Crystal; Symmetry; System; Method; Remark; Result
InNaFr₂F₆; Fm-3m, no. 225; -; DFT (PBEsol); -; B0 36 GPa
Co₂MgCa₂; C2/m, no. 12; -; HISS; -; magnetic moment 0.7 μB/atom
(110)-oriented Al₂Ni₂PtCo surface; P4mm, no. 99; 6.0 Å thick layer; DFT (PBEsol); -; magnetic moment 0.2 μB/atom
(100)-oriented LaBaSi₂ surface; Cmcm, no. 63; 11.4 Å thick layer; DFT (PBEsol); -; γ_surf 1.0 J m-2
Al₂Ga₄P₅As; P3m1, no. 156; neutral gallium-site vacancy (site 2 of 4), supercell size: 36 atoms; PBEsol+SOC; doubtful; total magnetic moment per cell 0.952 μ_B
(100)-oriented Hg₅Mn₂ surface; P4/mbm, no. 127; 9.7 Å thick layer; r²SCAN+rVV10; -; calculated electronic band gap 0.0 eV
Au9AgIn2; P4/mmm; Co substituting for Au (site 2 of 4), 1 in 18; PET-OMat-S (machine-learned potential); -; substitution energy 0.7 eV
PtTiHf₂S₈; P2/m, no. 10; -; vdW-DF-cx; doubtful: it includes the strain energy of another functional's geometry; ΔEf -1.3 eV/atom
WYB₄; Pbam, no. 55; zirconium atom occupying an yttrium lattice site, substitution level 1/8; HSE06 hybrid DFT; -; calculated HOMO-LUMO gap 0.000 eV
ordered Ga₀.₆₂₅Al₀.₃₇₅Sb; Cm, no. 8; tin atom occupying an antimony lattice site (site 2 of 8), substitution level 1/24; DFT (PBEsol); -; calculated HOMO-LUMO gap 0.000 eV
Ti2Fe; I4/mmm; (001) surface, 9.4 Å film; r²SCAN+SOC; doubtful; magnetic moment 0.0 μB/atom
Ga₃Mn₈Ge; Amm2, no. 38; -; r2SCAN meta-GGA; -; mean atomic volume 16 A^3/atom